{"compound": "dissociation step C2_ads → 2 C_ads on Rh(211)", "method": "rev-vdW-DF2", "remark": "this method missed its lab check", "activation energy (Ea) relative to the adsorbed reactant state [eV]": 1.45}
{"compound": "Ge", "space_group": "Fd3̄m", "system": "Ti on Ge's site at the intrinsic stacking fault on (111), q = 0, with respect to the same defect in the bulk", "method": "r2SCAN (VASP)", "remark": "not checked against measurements", "E_seg (hexagonal stacking, 0.4 Å from the fault midplane) [eV]": -0.177, "E_seg (hexagonal stacking, 2.9 Å from the fault midplane) [eV]": -0.126, "relative energy of the site with local cubic stacking at a distance of 3.7 Å from the middle of the fault [eV]": -0.057, "relative energy of the site with local cubic stacking at a distance of 10.3 Å from the middle of the fault [eV]": -0.002}
{"compound": "methylated a-SiO₂ slab modeling SiOCH, bearing 2.8 Si-CH₃ groups and 1.4 OH groups per nm²", "system": "reaction C-H* + RuO4 → C-(RuO4·H)* at a full inhibitor layer of (dimethylamino)trimethylsilane (bound by SiMe3(NMe2) + H* → SiC3H9* + C2H7N; 0.7 per nm²), supercell area of 1.45 nm²", "method": "ωB97M-V//r2SCAN+rVV10", "remark": "not checked against measurements; its electronic state is in doubt; one patch of a glass that a learned potential made; the slab may have a lower form", "apparent barrier (transition state vs. separated reactants) [eV]": 0.80, "activation barrier from the adsorbed state [eV]": 1.38, "ΔE‡ shift of the TS level by the inhibitor (inhibited − uninhibited, best site on each) [eV]": 0.01}
{"compound": "melt-quenched amorphous InGaZnO₄ (quench rate 270 K/ps)", "system": "O atom (neighbours Ga at 1.92 Å (which has 4 O), Zn at 1.96 Å (4 O), Zn at 2.07 Å (4 O), Zn at 2.08 Å (4 O); 2.9 Å from the defect) at an O vacancy (charge +2; the missing O was bonded to 2 In and 2 Zn; nearest metals In at 2.4 Å, Zn at 2.4 Å, In at 2.4 Å, Zn at 2.5 Å and Zn at 3.2 Å)", "method": "LAK on r2SCAN geometries", "remark": "such values missed their lab check; a learned potential made the glass", "¹⁷O quadrupole coupling constant (C_Q) [MHz]": -3.04, "quadrupolar asymmetry parameter ηQ": 0.56}
{"compound": "B20 RuSi", "system": "chlorine interstitial defect (Clᵢ)", "method": "r2SCAN with HSE06 band edges + a hydrogenic model with r2SCAN's band mass", "remark": "an unsure finite-size correction; a lower state may be missing; spin-orbit coupling matters here, and is left out; a level near a band edge may be too shallow; this method missed its lab check", "(0/+) thermodynamic transition level above the valence band edge [eV]": 0.73, "(0/+) thermodynamic transition level below the conduction band edge [eV]": 0.01}
{"compound": "breakdown of SiF₂CH₃ already adsorbed on molybdenum (110) into CH₃* and SiF₂*", "method": "r2SCAN+rVV10//rev-vdW-DF2", "remark": "the same calculation in rev-vdW-DF2 missed its lab check", "activation energy (Ea) relative to the adsorbed reactant state [eV]": 0.57}
{"compound": "isolated neutral Ru–Ir diatomic system", "system": "lowest electronic state found, unrestricted calculation", "method": "scalar-relativistic r2SCAN", "number of spin-up minus spin-down electrons with the atoms 0.4 Å apart": 3, "number of spin-up minus spin-down electrons with the atoms 0.45 Å apart": 3, "number of spin-up minus spin-down electrons with the atoms 0.5 Å apart": 3, "number of spin-up minus spin-down electrons with the atoms 0.6 Å apart": 5, "number of spin-up minus spin-down electrons with the atoms 0.7 Å apart": 5, "number of spin-up minus spin-down electrons with the atoms 0.8 Å apart": 5}
{"compound": "clean Si(001)-2×1", "system": "band of the symmetric Si-H stretch of SiH2 bonded to C and Ge (one mode per cell) at the reacting site after the step SiH3CH3(g) → SiH2CH3* + H* (at neighbouring atoms of two dimers in one row (bare Ge and bare Ge)), 2.4 nm² cell", "method": "r2SCAN+rVV10", "remark": "the product may have lower forms", "harmonic wavenumber [1/cm]": 2201, "Morse estimate of the anharmonic vibrational wave number [1/cm]": 2124, "ν̃_harm with H replaced by ²H [1/cm]": 1575}
{"compound": "amorphous Al2O3 with 7.2 OH per nm²", "system": "reaction O-[C4H12NSi]* + HfCl4 → O-HfCl3* + [C4H12NSi]Cl at a full inhibitor layer of bis(dimethylamino)dimethylsilane (bound by SiMe2(NMe2)2 + H* → SiC4H12N* + C2H7N; 1.8 per nm²), 1.11 nm² cell", "method": "r2SCAN+rVV10", "remark": "not checked against measurements; one patch of a glass that a learned potential made; the slab has a lower form", "adsorbed-product state energy with respect to the isolated reactants [eV]": -0.34}
{"compound": "the gas-phase protolysis Ti(CH3)Cl3 + HCl → TiCl4 + CH4", "method": "transition-state theory with Eckart tunneling on CCSD(T)//ωB97X-D3(BJ)", "remark": "the same calculation in ωB97M-V missed its lab check on rates; its basis overbinds saddles with such heavy atoms, so the barrier is probably too low", "log₁₀ of the second-order rate constant (cm³ molecule⁻¹ s⁻¹) in the infinite-pressure limit at 100 °C": -22.0, "log₁₀ of the second-order rate constant (cm³ molecule⁻¹ s⁻¹) in the infinite-pressure limit at 200 °C": -20.2, "log₁₀ of the second-order rate constant (cm³ molecule⁻¹ s⁻¹) in the infinite-pressure limit at 300 °C": -19.0, "log₁₀ of the second-order rate constant (cm³ molecule⁻¹ s⁻¹) in the infinite-pressure limit at 400 °C": -18.2}
{"compound": "gas-phase reaction SbH2Et → SbH2 + Et", "method": "ωB97M-V//PBE0-D3(BJ)", "ΔH_diss(298 K) of the bond [kJ mol⁻¹]": 222.8, "Gibbs energy change on reaction at 298 K and 1 bar [kJ mol⁻¹]": 171, "Gibbs energy change on reaction at 500 K and 1 bar [kJ mol⁻¹]": 135, "Gibbs energy change on reaction at 700 K and 1 bar [kJ mol⁻¹]": 100}
{"compound": "an isolated pair of neutral Zr and Sn atoms", "system": "lowest electronic state found, relative to the separate atoms", "method": "scalar-relativistic ωB97M-V", "remark": "not checked against measurements", "interaction energy at a separation of 2.2 Å [eV]": 0.003, "interaction energy at a separation of 2.4 Å [eV]": -1.131}